DFT results

## rhombohedral ordered AlSe0.5S0.5 (R3m), neutral aluminum monovacancy (V(Al)) (site 1 of 4), simulation box of 32 atoms
r2SCAN+rVV10 results
remark: doubtful: the moment doesn't fit the electron count, so bands are partly filled on this k-mesh
net spin magnetization integrated over the cell: 0.556 μ_B
largest atomic spin magnetic moment: 0.033 μ_B